At the PBE+D3(BJ) level, BiSb<sub>3</sub>Te<sub>6</sub> (R3m, no. 160) (-0.5% biaxial strain in the (0001) plane) shows a strain energy E<sub>s</sub> of 0.377 meV/atom and a mean in-plane stress (negative in compression) of -0.368 GPa.